DFT results

[RPBE] C diffusion along the coincidence interface of Rh(111) with TiN(001), matched at 16:11 surface cells, rotated by 4.3°, TiN strained by 2.4% and -0.8% (remark: the same calculation in r2SCAN missed its lab check; an idealized interface): energy of the segregated solute minus that at its most stable site in bulk Rh = -0.67 eV
[GGA-PBEsol] Re diffusion along the Σ5 (310)[001] symmetric tilt grain boundary in fcc Rh (remark: the same calculation in r2SCAN missed its lab check; not relaxed in its magnetic state): energy of the segregated solute minus that at its most stable site in bulk Rh = -0.19 eV